Calculations on Sb2Se2Te [R-3m] (shear strain of +3% between the [11-20] and [0001] directions) with MACE-MPA-0+D3(BJ) (machine-learned potential) yield an E_strained − E_unstrained of 1.959 meV atom⁻¹ and a shearing stress (τ) of 0.740 GPa.
With HSE12, we obtain for KCd2InSe2S2 [Fmm2] a calculated band-gap energy of 2.18 eV.
With WC, we obtain for Nb5Mo3C4 [Cm] an electronic density of states near the Fermi level (within about 0.4 eV) of 0.444 states/eV per atom.
Calculations on Ir2CoAl3 [P-3m1] with rSCAN yield a calculated band-gap energy of 0.00 eV.
With PET-OMat-S (machine-learned potential), we obtain for Ga2AlP3 [I-4m2] (+3% biaxial strain parallel to (001), zero out-of-plane strain) an E_strained − E_unstrained of 19.46 meV atom⁻¹ and an average in-plane stress (tensile positive) of 4.668 GPa.
With DD-r2SCANH, we obtain for Y2O3 [Pbcn] (at 5 GPa) a calculated lowest direct band-gap energy E_dir of 7.167 eV. In experiments on Y2O3 (Ia-3) at ambient pressure, the band gap is 5.6 eV (approximate value).
With MACE-MPA-0 (machine-learned potential), we obtain for Mo2CP [P6_3/mmc] a Voigt–Reuss–Hill shear modulus of 146.6 GPa, a Young's modulus (Voigt–Reuss–Hill average) of 375.2 GPa, a stiffness matrix element C11 of 453.0 GPa, a stiffness matrix element C12 of 167.4 GPa, a stiffness matrix element C13 of 215.3 GPa and a stiffness matrix element C33 of 456.3 GPa.
With r2SCAN+SOC, we obtain for Li2TlAsI6 [R-3] a calculated band-gap energy of 1.77 eV.